PBE+D3(BJ) predicts that Ge substituting for In (next to 1 In and 3 Se) in In2SeS (P-6m2) (1 in 16) (remark: doubtful: the moment doesn't fit the electron count, so bands are partly filled on this k-mesh) has a total spin moment per cell of 0.557 μ_B and a largest single-site spin moment (m_max) of 0.059 μ_B.

DFT (PBE) predicts that a neutral N vacancy (site 2 of 2) in β-Si3N4 (P63/m) (28-atom cell) (remark: doubtful) has a total spin moment per cell of 0.492 μ_B and a largest single-site spin moment (m_max) of 0.031 μ_B.

rev-vdW-DF2 gives Fe substituting for Mo in WMoS2Se2 (P-6m2) (11.1% Fe) a total spin moment per cell of 2.007 μ_B and a largest single-site spin moment (m_max) of 1.297 μ_B.

r2SCAN meta-GGA gives N(O) (site 3 of 3) in monoclinic gallium(III) oxide (sublattice concentration 1/18) a total spin moment per cell of 1 μ_B and a largest single-site spin moment (m_max) of 0.641 μ_B.

r2SCAN meta-GGA predicts that neutral V(Zr) in HZO (No. 119) (30-atom supercell) has a total spin moment per cell of 4 μ_B and a largest single-site spin moment (m_max) of 0.670 μ_B.

WC gives N substituting for O in delafossite PdCoO2 (R-3m) (25% N) a total spin moment per cell of 0.539 μ_B and a largest single-site spin moment (m_max) of 0.383 μ_B.

DFT (PBEsol) predicts that Fe(Zn) in zinc oxide (No. 139) (12.5% Fe doping, -0.8% biaxial strain in the (001) plane) (remark: doubtful: the moment doesn't fit the electron count, so bands are partly filled on this k-mesh) has a total spin moment per cell of 4.139 μ_B and a largest single-site spin moment (m_max) of 3.595 μ_B.

DFT (PBE) gives Cl(O) (next to 2 Ta) in Ba2O6ScTa (No. 38) (sublattice concentration 1/18) (remark: doubtful) a total spin moment per cell of 0.112 μ_B and a largest single-site spin moment (m_max) of 0.028 μ_B.

HSE06+D3(BJ) predicts that neutral V(As) (next to 4 Al) in Al2As2GaP (No. 156) (24-atom supercell) (remark: doubtful) has a total spin moment per cell of 0.500 μ_B and a largest single-site spin moment (m_max) of 0.038 μ_B.

r2SCAN+rVV10 gives N substituting for O (4-fold site) in monoclinic HfO2 (P21/c) (12.5% N) a total spin moment per cell of 1 μ_B and a largest single-site spin moment (m_max) of 0.516 μ_B.

DFT (PBE) gives neutral W(Te) in a sheet of tungsten ditelluride (36-atom supercell) a total spin moment per cell of 2 μ_B and a largest single-site spin moment (m_max) of 0.980 μ_B.

DFT (PBE) gives Si(P) in gallium phosphide (No. 156) (sublattice concentration 1/18) (remark: doubtful) a total spin moment per cell of 0.180 μ_B and a largest single-site spin moment (m_max) of 0.018 μ_B.